Computed values

We ran r2SCAN+rVV10 on a VTe2 contact to single-layer TiS3 and found that its energy per unit area to separate the interface into unrelaxed slabs is 0.304 J m⁻², its height of the monolayer above the substrate surface is 3.534 angstrom, its work function Φ of the contact is 4.811 eV and its E_vac(with sheet) − E_vac(without sheet) is 0.276 eV.
We ran r2SCAN+rVV10 on a Tl(0001) contact to single-layer TiS3 and found that its energy per unit area to separate the interface into unrelaxed slabs is 0.568 J m⁻², its height of the monolayer above the substrate surface is 3.065 angstrom, its work function Φ of the contact is 3.606 eV and its E_vac(with sheet) − E_vac(without sheet) is 1.318 eV.